Computed values

| compound | symmetry | case | method | conduction band minimum below the vacuum level [eV] |
|---|---|---|---|---|
| phosphorus | P-3m1, No. 164 | 2D sheet, 3-layer-thick film | TASK | 4.25 |
| lithium metasilicate(1 1 0) surface | Cmc2_1, No. 36 | d_slab = 14.0 Å | DFT (r2SCAN) | 1.06 |